Mo(110) surface with a 1/2 ML (2×1) oxygen overlayer in threefold sites, intact adsorbed trisilylamine, areal coverage of 0.89 per square nanometer by r2SCAN on r2SCAN+rVV10 geometries (remark: at best metastable, as a reacted form is lower) → electron work function (EWF) with adsorbate 4.34 eV